With ωB97M-V//r²SCAN+rVV10, we obtain for the etch step (*O)SiF3 + HF(g) + NH3(g) → *OH + NH3(g) + SiF4(g) (HF breaking the last Si-O back bond, with NH3 as the proton's relay; once the site has reacted with 1 HF) on a-SiO2 with 4.1 OH/nm² (bonded neighbors of one Si in the initial state: F (1.56 Å), F (1.57 Å), F (1.57 Å), O (1.59 Å), lateral cell area 1.45 nm²) (remark: r2SCAN+rVV10 missed its lab check on barriers; a barrierless path may exist; a higher saddle may lie on the way; one patch of a glass that a learned potential made; one site of one small amorphous model; the product is barely a minimum; the saddle covers only a later part of the step; the saddle covers only part of the step; the surface is metastable, as it has a lower form) an activation energy of the reverse reaction, measured from the adsorbed products of 0.04 eV.